DFT results

Crystal & Case & Method & Remark & ⁶⁷Zn Fermi contact coupling constant [MHz] & Smallest-magnitude principal value of the ⁶⁷Zn hyperfine tensor [MHz] & ⁶⁷Zn hyperfine principal value (intermediate in magnitude) [MHz] & Principal value of A(⁶⁷Zn) with the largest magnitude [MHz] \\
\hline
amorphous InGaZnO4 of low density (5.53 g/cm³) & Zn atom (neighbours O at 1.96, 1.98, 2.01 and 2.02 Å; H at 1.73 Å; nearest metal Zn at 2.81 Å; 1.73 Å from the defect) at interstitial H (charge 0; as H on metal; nearest metals Zn at 1.7 Å, Zn at 1.8 Å, Ga at 2.6 Å, Ga at 3.3 Å and Zn at 3.3 Å) & DFT (r2SCAN) & a learned potential made the glass; the isotropic part lacks core polarization; this form is never the stable one in HSE06 & -61.9 & -42.1 & -63.1 & -80.7 \\